DFT results

Compound & Theory & Al-C distance in the transition state (breaking bond) [Å] & Magnitude of the transition state's imaginary frequency (rigid slab) [cm-1] & Net Bader charge on the adsorbate in the transition state [e] & Zero-point correction to the forward barrier [eV] \\
\hline
reaction Al(EtCp)(CH3)* → Al(EtCp)* + CH3* on Al-terminated NiAl(100) & rev-vdW-DF2 & 3.48 & 155 & -3.13 & -0.04 \\